monoclinic hafnium dioxide, (Al_Hf + Sn_Hf) complex, charge 0, spin 1/2, about C1 symmetry, nucleus: O with 1 Al at 1.93 Å and 2 Hf at 2.02 to 2.04 Å, 2.63 Å from the atom with the most spin / HSE06 hybrid DFT (remark: a lower, rearranged state exists) / net p spin on the atom (in its PAW sphere) 0.024 electrons
ordered Hf0.5Zr0.5O2 in Pc, (La_Hf + Si_Hf) complex, polar orthorhombic phase, Hf and Zr in alternate (001) planes, charge 0, spin 1/2, about C1 symmetry, nucleus: O with 1 Si at 1.69 Å, 1 Zr at 2.26 Å and 1 La at 2.61 Å, 2.09 Å from the atom with the most spin / HSE06 hybrid DFT (remark: a lower, rearranged state exists) / net p spin on the atom (in its PAW sphere) 0.263 electrons